amorphous InGaZnO4 cooled from the melt at 270 K/ps, In atom (bonded to 4 O; to 5 O without the defect; 2.22 Å from the defect) at an O vacancy holding one H (charge +1; as H on metal; the missing O was bonded to 1 In, 1 Ga and 2 Zn; nearest metals Ga at 1.9 Å, In at 2.2 Å, Zn at 2.3 Å, Zn at 2.5 Å and Zn at 3.6 Å) / r2SCAN (remark: such values missed their lab check, which had only other elements; a learned potential made the glass; includes a lasting rearrangement of the glass) / ¹¹⁵In quadrupolar coupling constant C_Q: -313 MHz / asymmetry parameter η of the electric field gradient tensor: 0.31